- ScLaTeO$_{6}$ (space group P-31c): r2SCAN (remark: without LO-TO splitting) highest-frequency Γ mode without LO–TO splitting 720 cm^-1